| Crystal | Symmetry | System | Method | Remark | Result |
|---|---|---|---|---|---|
| ordered Cd0.5Mg0.5S0.25Te0.75 | Cm | - | r2SCAN | - | lattice constant a 7.734 Å; lattice constant b 4.468 Å; lattice constant c 14.65 Å; density 4.516 g/cm³; mean distance to the nearest neighbour 2.703 Å; mean distance from Mg to its 4 nearest neighbours 2.721 Å |
| Sc4PtNi3 | R-3m | - | r2SCAN | - | energy of formation -0.71 eV/atom |
| Ba5Al5Sn | P-6m2 | Bi atom occupying a Sn lattice site, substitution level 1/4 | HSEsol | - | density of states within about 0.4 eV of the Fermi level 0.267 states/eV per atom |
| CdHg4S2Se3 | Imm2 | neutral Cd-on-Hg antisite (site 2 of 4), 30-atom cell | r2SCAN | - | mean outward shift of the defect site's first shell of neighbours -0.020 Å; largest shift of a host atom 0.020 Å |
| (10-10)-oriented Fe6Ge2P surface | P-62m | film thickness 21.8 Å | MACE-MPA-0 (machine-learned potential) | - | surface energy 1.59 J/m2 |
| NaTaN2 | I-42d | - | LDA | doubtful: it includes the strain energy of another functional's geometry | energy of formation -1.10 eV/atom |
| KGaH | C2/m | Ba substituting for K, 1 in 24 | MACE-MPA-0 (machine-learned potential) | - | substitution energy -0.54 eV |
| NbW2Mo | Immm | - | r²SCAN+SOC | - | density of states within about 0.2 eV of the Fermi level 0.404 states/eV per atom; mean Fermi velocity 7.533 10⁵ m/s |